DFT results

Compound & Space group & System & Theory & Work function Φ [eV] \\
\hline
TaNiP & Pnma & (010) surface, 5.3 Å film & GGA-PBEsol & 4.6 \\